Calculated properties

| compound | system | method | remark | result |
|---|---|---|---|---|
| Ga on Hf's site near the interface of amorphous HfO2 on amorphous InGaZn4O7 | 6.1 Å into the amorphous HfO2 from interface 1, at a site bonded to 7 O | HISS | one site in one model; includes a wider rearrangement of the stack; the same calculation in HSE06 missed its lab check | transition level above valence band of amorphous InGaZn4O7 (+1/-1) 2.21 eV |
| zinc-blende ZnSe | magnesium interstitial, under the most favourable growth conditions for the dopant, Δμ_Mg = -1.24 eV relative to the elemental phase | r2SCAN with HSE06 band edges + a hydrogenic model with r2SCAN's band mass | a lower state may be missing; not checked against measurements | formation energy with Fermi level at valence band top (charge +1) 1.47 eV; formation energy with Fermi level at valence band top (charge 0) 3.87 eV |